Computed values

formula & space group & case & functional & remark & result \\
\hline
(100) NbWMo$_2$ surface & Immm, #71 & 9.5 Å slab & HISS & - & N(E) within ~0.2 eV of E$_F$ 0.646 states/eV per atom \\
molybdenum hemicarbide (Mo$_2$C) & R-3m, #166 & (11-20) face, 7.4 Å slab & r2SCAN & - & N(E) within ~0.2 eV of E$_F$ 0.766 states/eV per atom \\
V2HfMoO8 & Cmm2 & (100) surface, 9.8 Å film & PBEsol & - & N(E) within ~0.2 eV of E$_F$ 0.322 states/eV per atom; spin polarization ratio near the Fermi energy 38.07 %; max. atomic spin moment m$_s$ 1.381 Bohr magnetons \\
VMoRu & P4/nmm & (100) surface, 6.0 Å film & HSEsol & - & N(E) within ~0.2 eV of E$_F$ 0.618 states/eV per atom \\
(11-20) Pd$_3$Ge$_4$ surface & R-3m, #166 & 5.9 Å slab & r2SCAN & - & N(E) within ~0.2 eV of E$_F$ 0.390 states/eV per atom \\
(110) WMo$_2$Cr surface & P4/mmm, #123 & 8.7 Å slab & WC & - & N(E) within ~0.2 eV of E$_F$ 1.007 states/eV per atom \\
(11-20) Ni$_2$Au$_3$CuSn$_6$ surface & P-31m, #162 & 10.7 Å slab & r2SCAN & doubtful & N(E) within ~0.2 eV of E$_F$ 0.519 states/eV per atom \\
Sc$_3$Pt$_2$Ga$_3$ & - & film, in (10-10) orientation,, ca. 12 Å thick, in the ordered crystal's own setting, outermost Pt sites occupied by Ir & PBEsol & - & N(E) within ~0.2 eV of E$_F$ 0.571 states/eV per atom \\
RhZn8 & I4/mmm & (110) surface, 11.5 Å film & vdW-DF-cx & doubtful & N(E) within ~0.2 eV of E$_F$ 0.342 states/eV per atom \\
Ba2PdAu6Si & R-3m & (10-10) surface, 7.6 Å film & r2SCAN & - & N(E) within ~0.2 eV of E$_F$ 0.277 states/eV per atom \\
(311) fluorite-type AuIn$_2$ surface & - & 9.9 Å slab & PBEsol & - & N(E) within ~0.2 eV of E$_F$ 0.436 states/eV per atom \\
(11-20) Mn$_3$Fe$_2$Co$_2$ surface & R3m, #160 & 4.8 Å slab & PBEsol & doubtful & N(E) within ~0.2 eV of E$_F$ 1.304 states/eV per atom; spin polarization ratio near the Fermi energy -4.55 %; max. atomic spin moment m$_s$ 3.317 Bohr magnetons \\